Li4CoCuIn2 [R3m] by LDA (remark: doubtful: it includes the strain energy of another functional's geometry) -> formation energy per atom -0.1 eV/atom
Pb3ZrTi2O9 [Cmmm] by PBEsol -> formation energy per atom -2.4 eV/atom
Fe3N4 [Fd-3m] by r2SCAN (remark: doubtful: it includes the strain energy of another functional's geometry) -> formation energy per atom 0.2 eV/atom
YSc2Al2N5 [R3m] by PET-OMat-S (machine-learned potential) -> formation energy per atom -1.5 eV/atom
CdZn5O6 [P3m1] by PBE -> formation energy per atom -1.3 eV/atom
Pt4HfSi3 [Pm] by revTPSS (remark: doubtful: it includes the strain energy of another functional's geometry) -> formation energy per atom -0.7 eV/atom
HfMoSe4 [P2/m] by PBE+D3(BJ) -> formation energy per atom -0.8 eV/atom
TiGe [P63/mmc], initial structure: wurtzite by PET-OMAD-S (machine-learned potential) -> formation energy per atom -0.1 eV/atom